DFT results

At the r2SCAN+U level, triclinic Li4Cr3V3O12 [P-1, No. 2] shows a Bader volume averaged over Li sites of 3.0 Å^3, a Bader volume averaged over Cr sites of 7.5 Å^3, a Bader volume averaged over V sites of 7.0 Å^3 and a Bader volume averaged over O sites of 12.9 Å^3.

At the r2SCAN+rVV10 level, monoclinic C6H11Cl13N2Zn6 [C2, No. 5] shows a Bader volume averaged over N sites of 11.5 Å^3, a Bader volume averaged over H sites of 6.7 Å^3, a Bader volume averaged over Zn sites of 11.8 Å^3, a Bader volume averaged over C sites of 9.8 Å^3 and a Bader volume averaged over Cl sites of 30.7 Å^3.